When C8H6N2O2S4 (P-1) (at 1 GPa) is calculated with optB86b-vdW, the mean electron mass is 0.89 m_e.